Calculated properties

amorphous SiO₂/largely crystalline HfO₂ with a mixed oxide layer of 75% Sn and 25% Ag / r2SCAN (remark: a learned potential made the glass) / Vt shift: -0.268 V / thickness added by the inserted layer: 2.583 Å / ΔE per cation vs. crystalline oxide: 0.588 eV
amorphous Nb0.7Ti0.3O1.43N0.61 on Si / dielectric-dependent PBE0 (remark: a learned potential made the glass; this method failed its lab check) / calculated band gap of the dielectric: 3.186 eV
CdI₂/MoSSe vdW heterojunction / r²SCAN+rVV10 with HSE06 band edges (remark: this method failed a lab check: barrier for holes) / valence band lineup (MoSSe measured from CdI₂): 1.094 eV
AlGaAs₂(110) covered by YPt₃ / r²SCAN with HSE06 band edges (remark: this method failed its lab check) / n-type Schottky barrier height: 1.04 eV / p-type Schottky barrier height: 0.69 eV